Simulation summary

Calculations on FrLiS [P213] with r2SCAN yield a total magnetic moment per atom of 0.0 Bohr magnetons per atom.